Compound, Symmetry, Case, Functional, Heat-carrier mean free path (median) [nm], Median group speed of heat-conducting phonon modes [km/s], κ-weighted median phonon relaxation time [ps]
Pd3Rb2S4, Fmmm, calculated at 600 K, DFT (r2SCAN), 3.8, 1.7, 2.3
Ba2Mn2O5, Pbam, at 600 K, r²SCAN+U, 20, 3.1, 5.8
ZnNaHP2O7, P-1, calculated at 300 K, DFT (r2SCAN), 11, 3.0, 3.2
NiV2Te2O10, P-1, at 600 K, r²SCAN+U, 8.8, 2.8, 3.2
SrMnO(BO3), Pnma, at 300 K, r²SCAN+U, 24, 3.0, 7.2
Ho2Si2O7, Pnma, at 300 K, DFT (r2SCAN), 72, 2.9, 20
BaZrN2, P4/nmm, at 600 K, DFT (r2SCAN), 2.8, 2.6, 1.5
GaCrMoO6, P42nm, at 600 K, r²SCAN+U, 13, 4.1, 2.1
ordered SrTe0.25S0.75, R-3m, calculated at 600 K, r²SCAN+rVV10, 13, 2.2, 5.8
2H-AlCuO2, P63/mmc, calculated at 300 K, DFT (r2SCAN), 78, 4.9, 16
TaCu3Te3S, R3m, calculated at 600 K, r²SCAN+rVV10, 42, 1.8, 19
CoBr2, P-3m1, calculated at 300 K, r²SCAN+U+rVV10, 14, 2.0, 5.6
Ga2Te5, C2/m, at 600 K, r²SCAN+rVV10, 12, 1.4, 8.3
TiGeO4, I-4m2, at 300 K, DFT (r2SCAN), 47, 3.8, 11
MgFeVP4O14, P1, calculated at 300 K, r²SCAN+U, 32, 3.4, 7.4
InCuBaF7, C2/c, calculated at 300 K, DFT (r2SCAN), 11, 2.0, 5.6
GaSnO4B, Pnma, calculated at 600 K, DFT (r2SCAN), 22, 3.0, 7.3
V3CsO8, P21/m, calculated at 600 K, DFT (r2SCAN), 2.8, 1.9, 2.3
Sr2CaIrO6, P21/c, at 600 K, DFT (r2SCAN), 13, 2.9, 4.6
Nb2BaO6, C2/m, calculated at 600 K, DFT (r2SCAN), 2.7, 2.7, 1.2
LaBN2, P-1, calculated at 300 K, DFT (r2SCAN), 36, 2.7, 11
GaAsO4, I41md, calculated at 300 K, DFT (r2SCAN), 34, 4.2, 6.7
CaN, C2/m, calculated at 300 K, DFT (r2SCAN), 18, 3.6, 5.1
GeSiS3, P21/c, at 600 K, r²SCAN+rVV10, 14, 2.1, 6.0